First-principles data

r²SCAN predicts that Fe replacing Ge in rutile GeO$_{2}$ (net spin 2 μB at charge 0 and 3 μB at charge -1, in a metastable form at charge -1) (remark: a lower electronic state was found; such values missed their lab check) has an E$_{rel}$ (q = 0, from the q = -1 geometry) of 0.94 eV, a S (q = 0, from the q = -1 geometry) of 13, an effective phonon energy at charge 0, 0/-1 configuration coordinate of 64 meV, an E$_{rel}$ (q = -1, from the q = 0 geometry) of 1.00 eV, a S (q = -1, from the q = 0 geometry) of 14 and an effective phonon energy at charge -1, 0/-1 configuration coordinate of 65 meV.

r²SCAN predicts that a Zn vacancy defect adjacent to N replacing O in wurtzite ZnO (net spin 0 μB at charge +3 and 1 μB at charge +2, in a metastable form at charge +2) (remark: it has rearranged away from the named sites; the same atoms are lower as another defect; one charge is never the lowest (negative U); from an extrapolated curve; such values missed their lab check) has an E$_{rel}$ (q = +2, from the q = +3 geometry) of 1.20 eV and a S (q = +2, from the q = +3 geometry) of 37.

HISS gives Cd on Ga's site next to Mg on Ga's site in wurtzite GaN (P63mc) (net spin 1 μB at charge -1 and 0 μB at charge -2) (remark: the pair isn't bound at some charges; such values missed their lab check) an E$_{rel}$ (q = -1, from the q = -2 geometry) of 0.58 eV, a S (q = -1, from the q = -2 geometry) of 15, an effective phonon energy at charge -1, -1/-2 configuration coordinate of 32 meV, an E$_{rel}$ (q = -2, from the q = -1 geometry) of 0.67 eV, a S (q = -2, from the q = -1 geometry) of 16 and an effective phonon energy at charge -2, -1/-2 configuration coordinate of 37 meV.

r²SCAN predicts that Pd replacing Ti in rutile TiO$_{2}$ (P4$_{2}$/mnm) (net spin 1 μB at charge -1 and 2 μB at charge -2) (remark: a lower electronic state was found; depends on the cell's size; such values missed their lab check) has an E$_{rel}$ (q = -1, from the q = -2 geometry) of 0.93 eV, a S (q = -1, from the q = -2 geometry) of 16, an effective phonon energy at charge -1, -1/-2 configuration coordinate of 52 meV, an E$_{rel}$ (q = -2, from the q = -1 geometry) of 0.87 eV, a S (q = -2, from the q = -1 geometry) of 15 and an effective phonon energy at charge -2, -1/-2 configuration coordinate of 49 meV.

r²SCAN gives C on Si's site next to a vacancy of O in α-quartz SiO2 (P3221) (net spin 0 μB at charge +2 and 1 μB at charge +1, in a metastable form at charge +1) (remark: one charge is never the lowest (negative U); an unsure charge correction; such values missed their lab check) an E$_{rel}$ (q = +2, from the q = +1 geometry) of 2.61 eV, a S (q = +2, from the q = +1 geometry) of 46, an effective phonon energy at charge +2, +2/+1 configuration coordinate of 53 meV, an E$_{rel}$ (q = +1, from the q = +2 geometry) of 1.94 eV, a S (q = +1, from the q = +2 geometry) of 29 and an effective phonon energy at charge +1, +2/+1 configuration coordinate of 60 meV.

HSE06 gives the H interstitial adjacent to a C vacancy defect in 4H-SiC (on the quasi-cubic site of C, net spin 1 μB at charge 0 and 0 μB at charge -1) (remark: such values missed their lab check) an E$_{rel}$ (q = 0, from the q = -1 geometry) of 0.46 eV, a S (q = 0, from the q = -1 geometry) of 8.8, an effective phonon energy at charge 0, 0/-1 configuration coordinate of 45 meV, an E$_{rel}$ (q = -1, from the q = 0 geometry) of 0.41 eV, a S (q = -1, from the q = 0 geometry) of 7.9 and an effective phonon energy at charge -1, 0/-1 configuration coordinate of 45 meV.

HSE06 predicts that Pd on C's site in C (Fd-3m) (net spin 0 μB at charge +2 and 1 μB at charge +1) (remark: such values missed their lab check) has an E$_{rel}$ (q = +2, from the q = +1 geometry) of 0.26 eV, a S (q = +2, from the q = +1 geometry) of 7.3, an effective phonon energy at charge +2, +2/+1 configuration coordinate of 36 meV, an E$_{rel}$ (q = +1, from the q = +2 geometry) of 0.27 eV, a S (q = +1, from the q = +2 geometry) of 7.4 and an effective phonon energy at charge +1, +2/+1 configuration coordinate of 36 meV.

r²SCAN gives Bi replacing Al in rhombohedral perovskite AlLaO$_{3}$ (net spin 0 μB at charge +2 and 1 μB at charge +1) (remark: one charge is never the lowest (negative U); such values missed their lab check) an E$_{rel}$ (q = +2, from the q = +1 geometry) of 1.17 eV, a S (q = +2, from the q = +1 geometry) of 18, an effective phonon energy at charge +2, +2/+1 configuration coordinate of 59 meV, an E$_{rel}$ (q = +1, from the q = +2 geometry) of 1.32 eV, a S (q = +1, from the q = +2 geometry) of 21 and an effective phonon energy at charge +1, +2/+1 configuration coordinate of 59 meV.

DD-r²SCAN predicts that substitutional Cd in diamond cubic Si (Fd$\bar{3}$m) (net spin 3 μB at charge +1 and 2 μB at charge 0) (remark: the spin is unsure; such values missed their lab check) has an E$_{rel}$ (q = +1, from the q = 0 geometry) of 0.12 eV, a S (q = +1, from the q = 0 geometry) of 5.2, an effective phonon energy at charge +1, +1/0 configuration coordinate of 22 meV, an E$_{rel}$ (q = 0, from the q = +1 geometry) of 0.13 eV, a S (q = 0, from the q = +1 geometry) of 5.3 and an effective phonon energy at charge 0, +1/0 configuration coordinate of 23 meV.

HSE06 gives La on Zr's site in HfZrO4 (Pc) (net spin 1 μB at charge 0 and 0 μB at charge -1) (remark: the same atoms are lower as another defect; from an extrapolated curve; such values missed their lab check) an E$_{rel}$ (q = 0, from the q = -1 geometry) of 1.09 eV and a S (q = 0, from the q = -1 geometry) of 28.

r²SCAN predicts that P replacing Si in sinoite (Si$_{2}$N$_{2}$O) (net spin 1 μB at charge -2 and 0 μB at charge -3, in a metastable form at charge -2) (remark: it has rearranged away from the named sites; one charge is never the lowest (negative U); such values missed their lab check) has an E$_{rel}$ (q = -2, from the q = -3 geometry) of 1.12 eV, a S (q = -2, from the q = -3 geometry) of 28, an effective phonon energy at charge -2, -2/-3 configuration coordinate of 33 meV, an E$_{rel}$ (q = -3, from the q = -2 geometry) of 1.11 eV, a S (q = -3, from the q = -2 geometry) of 26 and an effective phonon energy at charge -3, -2/-3 configuration coordinate of 35 meV.

HSE06 gives Ta replacing Hf adjacent to N replacing O in monoclinic HfO$_{2}$ (P2$_{1}$/c) (on the O site with 3 Hf neighbours at a mean 2.08 Å, net spin 1 μB at charge +3 and 0 μB at charge +2, in a metastable form at charge +2) (remark: one charge is never the lowest (negative U); the pair isn't bound at some charges; such values missed their lab check) an E$_{rel}$ (q = +3, from the q = +2 geometry) of 1.30 eV, a S (q = +3, from the q = +2 geometry) of 35, an effective phonon energy at charge +3, +3/+2 configuration coordinate of 32 meV, an E$_{rel}$ (q = +2, from the q = +3 geometry) of 1.29 eV, a S (q = +2, from the q = +3 geometry) of 35 and an effective phonon energy at charge +2, +3/+2 configuration coordinate of 32 meV.

HISS predicts that the H interstitial adjacent to the H interstitial in beta-Si$_{3}$N$_{4}$ (net spin 1 μB at charge -1 and 0 μB at charge -2, in a metastable form at charge -2) (remark: one charge is never the lowest (negative U); a lower electronic state was found; the pair isn't bound at some charges; such values missed their lab check) has an E$_{rel}$ (q = -1, from the q = -2 geometry) of 2.18 eV, a S (q = -1, from the q = -2 geometry) of 41, an effective phonon energy at charge -1, -1/-2 configuration coordinate of 50 meV, an E$_{rel}$ (q = -2, from the q = -1 geometry) of 1.60 eV, a S (q = -2, from the q = -1 geometry) of 27 and an effective phonon energy at charge -2, -1/-2 configuration coordinate of 55 meV.

HSE06 gives antisite Zn on the Ga sublattice adjacent to Mg replacing Zn in ZnGaInO$_{4}$ (P2/m) (with its cations ordered, net spin 1 μB at charge 0 and 0 μB at charge -1) (remark: from an extrapolated curve; such values missed their lab check) an E$_{rel}$ (q = 0, from the q = -1 geometry) of 0.70 eV and a S (q = 0, from the q = -1 geometry) of 20.

DD-r²SCAN gives Hf replacing Y in C-type Y$_{2}$O$_{3}$ (on the Y site with 6 O neighbours at a mean 2.28 Å, net spin 0 μB at charge +1 and 1 μB at charge 0, in a metastable form at charge +1) (remark: from an extrapolated curve; such values missed their lab check) an E$_{rel}$ (q = 0, from the q = +1 geometry) of 1.38 eV and a S (q = 0, from the q = +1 geometry) of 36.

DD-r²SCAN predicts that Cr replacing La in hexagonal La$_{2}$O$_{3}$ (P$\bar{3}$m1) (net spin 0 μB at charge +3 and 1 μB at charge +2) (remark: such values missed their lab check) has an E$_{rel}$ (q = +3, from the q = +2 geometry) of 1.18 eV, a S (q = +3, from the q = +2 geometry) of 36, an effective phonon energy at charge +3, +3/+2 configuration coordinate of 28 meV, an E$_{rel}$ (q = +2, from the q = +3 geometry) of 1.21 eV, a S (q = +2, from the q = +3 geometry) of 36 and an effective phonon energy at charge +2, +3/+2 configuration coordinate of 29 meV.

DD-r²SCAN predicts that F on O's site in wurtzite BeO (P63mc) (net spin 1 μB at charge -2 and 0 μB at charge -3, in a metastable form at charge -2) (remark: it has rearranged away from the named sites; one charge is never the lowest (negative U); such values missed their lab check) has an E$_{rel}$ (q = -2, from the q = -3 geometry) of 2.42 eV and an E$_{rel}$ (q = -3, from the q = -2 geometry) of 2.19 eV.

HSE06 gives As replacing Al in corundum (Al$_{2}$O$_{3}$) (net spin 0 μB at charge +2 and 1 μB at charge +1) (remark: one charge is never the lowest (negative U); such values missed their lab check) an E$_{rel}$ (q = +2, from the q = +1 geometry) of 1.93 eV, a S (q = +2, from the q = +1 geometry) of 24, an effective phonon energy at charge +2, +2/+1 configuration coordinate of 74 meV, an E$_{rel}$ (q = +1, from the q = +2 geometry) of 2.11 eV, a S (q = +1, from the q = +2 geometry) of 28 and an effective phonon energy at charge +1, +2/+1 configuration coordinate of 70 meV.

DD-r²SCAN predicts that vanadium replacing Ga in β-Ga$_{2}$O$_{3}$ (on the Ga site with 6 O neighbours at a mean 2.00 Å, net spin 1 μB at charge +1 and 2 μB at charge 0) (remark: such values missed their lab check) has an E$_{rel}$ (q = +1, from the q = 0 geometry) of 1.06 eV, a S (q = +1, from the q = 0 geometry) of 17, an effective phonon energy at charge +1, +1/0 configuration coordinate of 58 meV, an E$_{rel}$ (q = 0, from the q = +1 geometry) of 1.09 eV, a S (q = 0, from the q = +1 geometry) of 18 and an effective phonon energy at charge 0, +1/0 configuration coordinate of 55 meV.

HISS predicts that Cu on Ti's site in tetragonal SrTiO3 (I4/mcm) (net spin 1 μB at charge 0 and 2 μB at charge -1, in a metastable form at charge 0) (remark: may be a broken-symmetry spin state; depends on the cell's size; may include a distortion of the host itself; from an extrapolated curve; such values missed their lab check) has an E$_{rel}$ (q = -1, from the q = 0 geometry) of 1.31 eV and a S (q = -1, from the q = 0 geometry) of 31.

HISS gives a Se vacancy defect in cubic ZnSe (net spin 0 μB at charge +2 and 1 μB at charge +1) (remark: one charge is never the lowest (negative U); such values missed their lab check) an E$_{rel}$ (q = +2, from the q = +1 geometry) of 1.07 eV.

DD-r²SCAN gives Fe replacing Al in wurtzite AlN (P6$_{3}$mc) (net spin 4 μB at charge +1 and 5 μB at charge 0) (remark: such values missed their lab check) an E$_{rel}$ (q = +1, from the q = 0 geometry) of 0.56 eV, a S (q = +1, from the q = 0 geometry) of 7.6, an effective phonon energy at charge +1, +1/0 configuration coordinate of 62 meV, an E$_{rel}$ (q = 0, from the q = +1 geometry) of 0.63 eV, a S (q = 0, from the q = +1 geometry) of 8.1 and an effective phonon energy at charge 0, +1/0 configuration coordinate of 67 meV.

DD-r²SCAN predicts that Tc replacing Zr in monoclinic ZrO$_{2}$ (net spin 0 μB at charge +3 and 1 μB at charge +2) (remark: such values missed their lab check) has an E$_{rel}$ (q = +3, from the q = +2 geometry) of 0.85 eV, a S (q = +3, from the q = +2 geometry) of 18, an effective phonon energy at charge +3, +3/+2 configuration coordinate of 38 meV, an E$_{rel}$ (q = +2, from the q = +3 geometry) of 0.95 eV, a S (q = +2, from the q = +3 geometry) of 21 and an effective phonon energy at charge +2, +3/+2 configuration coordinate of 38 meV.

HISS predicts that Au replacing Ga in zinc-blende GaAs (F$\bar{4}$3m) (net spin 2 μB at charge 0 and 1 μB at charge -1) (remark: the spin is unsure; such values missed their lab check) has an E$_{rel}$ (q = 0, from the q = -1 geometry) of 0.13 eV, a S (q = 0, from the q = -1 geometry) of 11, an effective phonon energy at charge 0, 0/-1 configuration coordinate of 12 meV, an E$_{rel}$ (q = -1, from the q = 0 geometry) of 0.14 eV, a S (q = -1, from the q = 0 geometry) of 11 and an effective phonon energy at charge -1, 0/-1 configuration coordinate of 12 meV.

r²SCAN gives Fe replacing Hf in HfSiO$_{4}$ (I4$_{1}$/amd) (net spin 7 μB at charge +1 and 6 μB at charge 0, in a metastable form at charge 0) (remark: one charge would lose its carrier to a band; depends on the cell's size; from an extrapolated curve; such values missed their lab check) an E$_{rel}$ (q = +1, from the q = 0 geometry) of 0.32 eV and a S (q = +1, from the q = 0 geometry) of 3.9.

HSE06 gives Au replacing Mg in MgO (Fm$\bar{3}$m) (net spin 1 μB at charge +2 and 2 μB at charge +1) (remark: the spin is unsure; such values missed their lab check) an E$_{rel}$ (q = +2, from the q = +1 geometry) of 1.42 eV, a S (q = +2, from the q = +1 geometry) of 20, an effective phonon energy at charge +2, +2/+1 configuration coordinate of 65 meV, an E$_{rel}$ (q = +1, from the q = +2 geometry) of 1.61 eV, a S (q = +1, from the q = +2 geometry) of 24 and an effective phonon energy at charge +1, +2/+1 configuration coordinate of 62 meV.

DD-r²SCAN gives a Si vacancy defect adjacent to Sb replacing Si in zinc-blende Si$_{0.5}$Ge$_{0.5}$ (an ordered alloy, net spin 2 μB at charge -1 and 1 μB at charge -2) (remark: the same atoms are lower as another defect; the spin is unsure; it has rearranged away from the named sites; such values missed their lab check) an E$_{rel}$ (q = -2, from the q = -1 geometry) of 0.54 eV.

DD-r²SCAN predicts that Re replacing Mo in 2H-MoS$_{2}$ (net spin 0 μB at charge +1 and 1 μB at charge 0) (remark: such values missed their lab check) has an E$_{rel}$ (q = +1, from the q = 0 geometry) of 0.24 eV, a S (q = +1, from the q = 0 geometry) of 12, an effective phonon energy at charge +1, +1/0 configuration coordinate of 20 meV, an E$_{rel}$ (q = 0, from the q = +1 geometry) of 0.12 eV, a S (q = 0, from the q = +1 geometry) of 6.9 and an effective phonon energy at charge 0, +1/0 configuration coordinate of 18 meV.

HSE06 predicts that Bi replacing In in zinc-blende InP (F$\bar{4}$3m) (net spin 1 μB at charge +1 and 0 μB at charge 0) (remark: such values missed their lab check) has an E$_{rel}$ (q = +1, from the q = 0 geometry) of 0.15 eV, a S (q = +1, from the q = 0 geometry) of 6.2, an effective phonon energy at charge +1, +1/0 configuration coordinate of 22 meV, an E$_{rel}$ (q = 0, from the q = +1 geometry) of 0.16 eV, a S (q = 0, from the q = +1 geometry) of 6.4 and an effective phonon energy at charge 0, +1/0 configuration coordinate of 22 meV.

HISS gives Cr replacing B in c-BN (net spin 3 μB at charge 0 and 4 μB at charge -1) (remark: such values missed their lab check) an E$_{rel}$ (q = 0, from the q = -1 geometry) of 0.62 eV, a S (q = 0, from the q = -1 geometry) of 8.2, an effective phonon energy at charge 0, 0/-1 configuration coordinate of 65 meV, an E$_{rel}$ (q = -1, from the q = 0 geometry) of 0.61 eV, a S (q = -1, from the q = 0 geometry) of 8.0 and an effective phonon energy at charge -1, 0/-1 configuration coordinate of 65 meV.

DD-r²SCAN predicts that a vacancy of Sn in rutile SnO2 (P42/mnm) (net spin 1 μB at charge -3 and 0 μB at charge -4) (remark: an unsure charge correction; such values missed their lab check) has an E$_{rel}$ (q = -3, from the q = -4 geometry) of 1.27 eV, a S (q = -3, from the q = -4 geometry) of 36, an effective phonon energy at charge -3, -3/-4 configuration coordinate of 31 meV, an E$_{rel}$ (q = -4, from the q = -3 geometry) of 1.41 eV, a S (q = -4, from the q = -3 geometry) of 37 and an effective phonon energy at charge -4, -3/-4 configuration coordinate of 34 meV.

r²SCAN gives a Zn vacancy defect in zinc-blende ZnS (F$\bar{4}$3m) (net spin 0 μB at charge 0 and 1 μB at charge -1) (remark: the spin is unsure; one charge is never the lowest (negative U); less sure for a partly filled level; from an extrapolated curve; such values missed their lab check) an E$_{rel}$ (q = 0, from the q = -1 geometry) of 1.34 eV.